Task: estimate the r²SCAN result for Ta3Rh5 [Amm2].
Answer: volume 15 Å³ per atom

Task: estimate the PET-OMat-S+D3(BJ) (machine-learned potential) result for CdHg3S3Te [Pmn21].
Answer: energy of formation -0.3 eV per atom